DFT results

## Cl2Fr2I4Mn [I4/mmm]
WC results
net magnetization: 0.4 Bohr magnetons per atom

## BrSeV [P2_1/m], P = 2 GPa
rVV10 results
remark: doubtful: it relaxed to a cell whose proportions differ from the given one's by over 8%
net magnetization: 0.0 Bohr magnetons per atom

## AsMnS4 [C2/m]
DFT (LDA) results
net magnetization: 0.3 Bohr magnetons per atom

## AlCr2Fe [Pmmm], +2.4% biaxial strain parallel to (001), zero out-of-plane strain
DFT (r2SCAN) results
net magnetization: 0.4 Bohr magnetons per atom

## CrHfAs2 [P-3m1], +1% biaxial strain in the (0001) plane
HSEsol results
net magnetization: 0.0 Bohr magnetons per atom

## Al2CuMo [P4/mmm]
TM results
net magnetization: 0.1 Bohr magnetons per atom

## Al2FeIn [I4/mmm]
DFT (r2SCAN) results
net magnetization: 0.7 Bohr magnetons per atom

## MoS3TeZr [P3m1], P = 4 GPa
HSE06+D3(BJ) results
net magnetization: 0.1 Bohr magnetons per atom

## LaMnO6Sb [P312], (10-10) biaxial strain, ε = -2%
hybrid DFT (HSE06) results
net magnetization: 0.3 Bohr magnetons per atom

## CoRuScZr [F-43m], lattice parameters set to ScZrRuIr values
r2SCAN+SOC results
net magnetization: 0.1 Bohr magnetons per atom

## CoRuAu2 [I-4m2], on the lattice of RuRhAu2
DFT (LDA) results
net magnetization: 0.7 Bohr magnetons per atom

## rhombohedral FeLaO3, (0001) biaxial strain, ε = +2.4%
DFT (r2SCAN) results
net magnetization: 1.0 Bohr magnetons per atom
experiment: unstrained FeLaO3 (orthorhombic perovskite, Pnma): saturation moment per atom 0.0088 μB (single crystal, in a saturating field, weak ferromagnetic moment of canted antiferromagnet, bulk)

## eta-Mn3N2, -2.4% [001] uniaxial strain
optB86b-vdW results
net magnetization: 0.0 Bohr magnetons per atom

## CuScY [I4mm], lattice parameters set to YScAg values
AM05 results
net magnetization: 0.0 Bohr magnetons per atom

## Al4Co3Ni [Im-3m]
DFT (r2SCAN) results
net magnetization: 0.2 Bohr magnetons per atom

## FeMn2Zn [P4/mmm]
DFT (LDA) results
net magnetization: 1.6 Bohr magnetons per atom